Calculations on a pair made of vanadium substituting for silicon and a silicon-on-carbon antisite in 4H-SiC (4H polytype, charge +1, C3v symmetry, atom: the defect's Si, with 3 Si and 1 V as neighbours) with HSE06 at r2SCAN's lattice yield a highest local vibrational mode (LVM) frequency with only this atom allowed to move of 468 1/cm.
Calculations on a pair made of an oxygen monovacancy and silicon substituting for hafnium (VO–SiHf) in monoclinic HfO2 (No. 14) (charge -1, at a 3-fold site of O, C1 symmetry, atom: the defect's Si, with 2 O and 1 Hf as neighbours) with r2SCAN yield a highest local vibrational mode (LVM) frequency with only this atom allowed to move of 478 1/cm, an Einstein wavenumber along the intermediate principal axis (all other atoms fixed) of 421 1/cm and an Einstein wavenumber along the softest principal axis (all other atoms fixed) of 263 1/cm.
With r2SCAN, we obtain for a pair made of substitutional sulfur and substitutional carbon (SSi–CSi) in diamond cubic Si (No. 227) (charge +1, C3v symmetry, atom: the defect's C, with 3 Si as neighbours) a highest local vibrational mode (LVM) frequency with only this atom allowed to move of 664 1/cm, an Einstein wavenumber along the intermediate principal axis (all other atoms fixed) of 658 1/cm and an Einstein wavenumber along the softest principal axis (all other atoms fixed) of 364 1/cm.
With r2SCAN, we obtain for a pair made of a native gallium interstitial and nitrogen substituting for oxygen (Ga_{i}–N_{O}) in beta-Ga2O3 (charge +2, at a 3-fold site of O and a 4-fold site of Ga, C1 but nearly Cs symmetry, atom: the defect's N, with 4 Ga as neighbours) a highest local vibrational mode (LVM) frequency with only this atom allowed to move of 802 1/cm, an Einstein wavenumber along the intermediate principal axis (all other atoms fixed) of 679 1/cm and an Einstein wavenumber along the softest principal axis (all other atoms fixed) of 578 1/cm.
With r2SCAN, we obtain for a pair made of hydrogen in an interstitial position and germanium substituting for aluminum (H_{i}–Ge_{Al}) in alpha-Al2O3 (No. 167) (charge -1, C3 symmetry, atom: the defect's H, with 1 Ge and 1 Al as neighbours) a highest local vibrational mode (LVM) frequency with only this atom allowed to move of 2556 1/cm, an Einstein wavenumber along the intermediate principal axis (all other atoms fixed) of 1162 1/cm and an Einstein wavenumber along the softest principal axis (all other atoms fixed) of 1160 1/cm.
With PBEsol at r2SCAN's lattice, we obtain for a pair made of a boron monovacancy and silicon substituting for boron (VB–SiB) in c-BN (charge -1, Cs symmetry, atom: the defect's Si, with 4 N as neighbours) a highest local vibrational mode (LVM) frequency with only this atom allowed to move of 745 1/cm.
With r2SCAN, we obtain for a pair made of a native oxygen interstitial and silicon substituting for zirconium (O_{i}–Si_{Zr}) in monoclinic ZrO2 (charge 0, at a 3-fold site of O, C1 symmetry, atom: the defect's O, with 1 O, 1 Si and 1 Zr as neighbours) (remark: the structure may be metastable in r2SCAN) a highest local vibrational mode (LVM) frequency with only this atom allowed to move of 749 1/cm, an Einstein wavenumber along the intermediate principal axis (all other atoms fixed) of 519 1/cm and an Einstein wavenumber along the softest principal axis (all other atoms fixed) of 292 1/cm.
With r2SCAN, we obtain for C on Si's site next to P on Si's site in alpha-quartz SiO2 (P3221) (charge +1, C1 symmetry, atom: the defect's C, with 3 O as neighbours) a highest local vibrational mode (LVM) frequency with only this atom allowed to move of 1317 1/cm, an Einstein wavenumber along the intermediate principal axis (all other atoms fixed) of 1282 1/cm and an Einstein wavenumber along the softest principal axis (all other atoms fixed) of 628 1/cm.
Calculations on a pair made of a nitrogen monovacancy and carbon substituting for silicon (VN–CSi) in β-Si3N4 (charge -2, C1 symmetry, atom: the defect's C, with 2 N and 1 Si as neighbours) with r2SCAN (remark: further local modes may be missing) yield a highest local vibrational mode (LVM) frequency with only this atom allowed to move of 871 1/cm, an Einstein wavenumber along the intermediate principal axis (all other atoms fixed) of 793 1/cm and an Einstein wavenumber along the softest principal axis (all other atoms fixed) of 462 1/cm.
Calculations on a pair made of silicon substituting for gallium and nitrogen substituting for oxygen (SiGa–NO) in ZnGaInO4 (No. 10) (Ga and Zn ordered in rows, charge +2, C1 symmetry, atom: the defect's Si, with 4 O and 1 N as neighbours) with r2SCAN yield a highest local vibrational mode (LVM) frequency with only this atom allowed to move of 659 1/cm, an Einstein wavenumber along the intermediate principal axis (all other atoms fixed) of 644 1/cm and an Einstein wavenumber along the softest principal axis (all other atoms fixed) of 465 1/cm.
Calculations on a pair made of a native oxygen interstitial and hydrogen in an interstitial position (O_{i}–H_{i}) in cubic In2O3 (charge +1, C1 symmetry, atom: the defect's H, with 1 O as neighbours) with r2SCAN yield a highest local vibrational mode (LVM) frequency with only this atom allowed to move of 2524 1/cm, an Einstein wavenumber along the intermediate principal axis (all other atoms fixed) of 1355 1/cm and an Einstein wavenumber along the softest principal axis (all other atoms fixed) of 988 1/cm.
Calculations on F on O's site in HfZrO4 (Pc) (polar orthorhombic phase, Hf and Zr in alternate (001) planes, charge +1, at a 3-fold site of O, C1 symmetry, atom: the defect's F, with 2 Hf, 1 Zr and 2 O as neighbours) with PBEsol at r2SCAN's lattice yield a highest local vibrational mode (LVM) frequency with only this atom allowed to move of 421 1/cm.